First-principles data

GeSc2Te3S (Imm2) by DFT-PBE (remark: doubtful: it includes the strain energy of another functional's geometry) → mixing enthalpy with respect to I-4m2 GeSc2Te4 and I-4m2 GeSc2S4 62.59 meV atom⁻¹